We ran HSE06 on the (0 0 1) surface plane of tetragonal Sc$_2$MoO$_6$ in No. 136 (d$_{slab}$ = 13.9 Å) and found that its E$_{vac}$ − E$_{CBM}$ is 2.04 eV. When a two-dimensional (2D) nanosheet of orthorhombic BiNO$_4$ in No. 39 (number of layers: 2) is calculated with HISS+SOC, the E$_{vac}$ − E$_{CBM}$ is 5.62 eV. We ran PBEsol on the (1 1 0) surface plane of monoclinic BeTlCl$_3$ in No. 12 (d$_{slab}$ = 13.5 Å) and found that its E$_{vac}$ − E$_{CBM}$ is 2.68 eV. We ran PBEsol on the (0 0 1) surface plane of monoclinic Ca$_2$LaSbO$_6$ in No. 14 (d$_{slab}$ = 8.2 Å) (remark: doubtful: the cells may differ in a second way, such as a distortion that only some of them made, so their differences needn't come from the stated change) and found that its E$_{vac}$ − E$_{CBM}$ is 1.62 eV. When the (100) surface of K2NiF4-type Ca2SiO4 in I4/mmm (5.3 Å film) is calculated with r²SCAN, the E$_{vac}$ − E$_{CBM}$ is 1.46 eV. We ran HSE06 on a thin (100)-oriented layer of Tl$_2$HSBr (approximately 12 Å thick, indexed in the unit cell of the ordered structure) and found that its E$_{vac}$ − E$_{CBM}$ is 2.66 eV. We ran PBEsol on the (11$\bar{2}$0) surface plane of rhombohedral KLi$_2$As in No. 166 (d$_{slab}$ = 11.0 Å) and found that its E$_{vac}$ − E$_{CBM}$ is 3.26 eV. We ran HSE06 on the (1 1 0) surface plane of tetragonal Pb$_2$Sn$_2$SSe$_3$ in No. 99 (d$_{slab}$ = 9.0 Å) and found that its E$_{vac}$ − E$_{CBM}$ is 3.42 eV. When the (010) surface of Cd3ZnTe4 in Pmc21 (15.6 Å film) is calculated with r²SCAN+rVV10, the E$_{vac}$ − E$_{CBM}$ is 3.81 eV. When the (10$\bar{1}$0) surface plane of rhombohedral IrAlF$_6$ in No. 148 (d$_{slab}$ = 7.1 Å) is calculated with HSE06, the E$_{vac}$ − E$_{CBM}$ is 5.95 eV. We ran HSE06 on the (1 0 0) surface plane of orthorhombic MgZn$_2$S$_3$ in No. 36 (d$_{slab}$ = 11.6 Å) and found that its E$_{vac}$ − E$_{CBM}$ is 3.16 eV. We ran PBEsol on a sheet of CdI2 and found that its E$_{vac}$ − E$_{CBM}$ is 3.83 eV. We ran HSE06 on a two-dimensional (2D) nanosheet of trigonal Mg$_2$MnI$_6$ in No. 162 (1-layer-thick film) and found that its E$_{vac}$ − E$_{CBM}$ is 2.82 eV. When a two-dimensional (2D) nanosheet of rhombohedral MgPSe$_3$ in No. 148 (number of layers: 2) is calculated with HSE06+D3, the E$_{vac}$ − E$_{CBM}$ is 3.51 eV. When the (1 1 0) surface plane of orthorhombic Cu$_2$HgGeSe$_2$Te$_2$ in No. 42 (d$_{slab}$ = 11.9 Å) is calculated with HSE06, the E$_{vac}$ − E$_{CBM}$ is 4.64 eV. When the (0 0 1) surface plane of monoclinic CsAuSe$_3$ in No. 15 (d$_{slab}$ = 14.1 Å) is calculated with r²SCAN+SOC, the E$_{vac}$ − E$_{CBM}$ is 3.29 eV. We ran HSE06 on Se substituting for S in a sheet of YZnPS (1 in 8) (remark: doubtful) and found that its E$_{vac}$ − E$_{CBM}$ is 4.86 eV. When the (1 0 0) surface plane of tetragonal Ca$_4$GeS$_5$ in No. 79 (d$_{slab}$ = 17.7 Å) is calculated with HLE16, the E$_{vac}$ − E$_{CBM}$ is 2.44 eV. We ran HSE06 on the (0 1 0) surface plane of triclinic CsLiCdO$_2$ in No. 2 (d$_{slab}$ = 22.5 Å) and found that its E$_{vac}$ − E$_{CBM}$ is 1.68 eV. When the (100) surface of BaZnOS in Pca21 (15.6 Å film) is calculated with HSEsol, the E$_{vac}$ − E$_{CBM}$ is 1.91 eV. We ran optB88-vdW on the (10$\bar{1}$0) surface plane of trigonal Pb$_3$Se$_2$Te in No. 164 (d$_{slab}$ = 11.4 Å) and found that its E$_{vac}$ − E$_{CBM}$ is 4.13 eV. When the (0 1 0) surface plane of orthorhombic GeS$_2$ in No. 43 (d$_{slab}$ = 9.4 Å) is calculated with optPBE-vdW, the E$_{vac}$ − E$_{CBM}$ is 4.84 eV. When the (1 0 0) surface plane of tetragonal BaAgSeF in No. 129 (d$_{slab}$ = 8.6 Å) is calculated with optB88-vdW, the E$_{vac}$ − E$_{CBM}$ is 2.85 eV. We ran SCAN on the (10$\bar{1}$0) surface plane of trigonal NaIrS$_2$ in No. 164 (d$_{slab}$ = 15.7 Å) and found that its E$_{vac}$ − E$_{CBM}$ is 4.11 eV.